* W on Si's site in a stack of amorphous SiO2 between W(110) electrodes with 1.8 more O per nm², 2.2 Å from the outer electrode plane, interface 1, nearest neighbours 4 O, 8.8×10¹³ per cm²: r2SCAN meta-GGA (remark: one site in one model; the defect moves or rebonds away from this site; includes another atom's leaving its site; unstable Bader basins) number of electrons transferred from the defect to the electrode (Bader) -0.10, Bader charge of the W atom 1.87 e
* GaAs (F-43m) with Se on 3.12% of the As sites (6.9×10²⁰ cm⁻³), periodic array of neutral dopants, at the undoped r2SCAN lattice, no spin-orbit coupling: TASK on r2SCAN geometries (remark: the same calculation in HSE06 missed its lab check) calculated band-gap change ΔEg for jellium electron doping of the pure host to the same carrier concentration -0.015 eV
* wurtzite AlN (P6_3mc), As substituting for Al (AsAl), charge -1, spin 1/2, about Cs symmetry, nucleus: Al with 4 N at 1.89 to 1.90 Å, 2.81 Å from the atom with the most spin, mean of 2 alike: r2SCAN on HSE06 geometries (remark: this charge is never the stable one; the isotropic part lacks core polarization) isotropic component of the aluminum-27 hyperfine interaction -3.53 MHz, axial part b of the aluminum-27 hyperfine interaction (A∥ = A_iso + 2b) 1.94 MHz
* the gas-phase dissociative electron attachment e⁻ + PbF4 → PbF3⁻ + F: r2SCAN-D4//ωB97X-D3(BJ) (remark: not checked against measurements) 0 K thermochemical limit for the reaction -1.83 eV